DFT results

According to LDA, the point defect Ni_Cu in CaCuSn in P4/nmm (1 out of 8) (remark: doubtful: it includes the strain energy of another functional's geometry) has a substitutional energy of 0.12 eV.
At the r2SCAN level, the point defect Ga_In (site 3 of 3) in ScIn3Al4N8 in P3m1 (1 out of 9) shows a substitutional energy of -1.59 eV.
At the WC level, the point defect Br_O in nickel germanate (Ni2GeO4) in Fd-3m (1 out of 16) (remark: doubtful: it includes the strain energy of another functional's geometry) shows a substitutional energy of 3.85 eV.
According to PBEsol, the point defect In_Hf in cubic FeHfF6 (1 out of 4) (remark: doubtful: two programs disagree under PBEsol) has a substitutional energy of 5.17 eV.